Simulation summary

At the HSE06 level, PbSn<sub>4</sub>O<sub>9</sub> (space group C2) shows a mean distance from the Sn site to its first shell of neighbours of 2.001 Å.